Calculated properties

crystal	space group	system	theory	remark	result
CaMgAl	P-62m	-	SG4	doubtful	DOS near EF (about ±0.2 eV) 0.569 states/eV per atom
LaZn2In	Pmma	(001)-oriented surface, 23.0 Å thick film	DFT-PBEsol	-	DOS near EF (about ±0.2 eV) 0.438 states/eV per atom
Co2PtNi2Al5	-	(101) thin film, roughly 8 angstroms thick, using the ordered phase's crystallographic axes, outermost aluminum atoms replaced by iron	DFT-PBEsol	-	DOS near EF (about ±0.2 eV) 0.746 states/eV per atom; spin polarization near the Fermi level -27.43 %; largest on-site spin moment 3.015 μB
Y2Pt6Si	R-3m	(0001)-oriented surface, 11.5 Å thick film	DFT-r2SCAN	-	DOS near EF (about ±0.2 eV) 0.376 states/eV per atom